Formula	Theory	Remark	Result
amorphous Al51Si49 oxynitride with 33% N	HSE06	a learned potential made the glass	computed gap with tail states 4.57 eV
amorphous (La2O3)0.389(SrO)0.264(ZrO2)0.236(TiO2)0.111	r²SCAN	a learned potential made the glass	static dielectric constant 24.5